First-principles data

- shorted FeCAP made of (001)-oriented Pca21 Hf₀.₅Zr₀.₅O₂ and (100)-oriented, oxygen-terminated IrO₂ electrodes, 8 cation planes thick, ordered alloy, rutile IrO2 strained to fit the film, abrupt single-domain model, polarization counted from cubic fluorite, with 1/2 O added and 1/2 H added for each outermost cation at its top interface, polarized toward the top interface: spin-polarized r²SCAN+rVV10 on geometries relaxed without spin (remark: not checked against measurements; the reference film became distorted at an interface; includes any change in the interface's reconstruction) energy change from the stoichiometric interface relative to O₂ and H₂ at 0 K, uncorrected -2.26 eV per OH added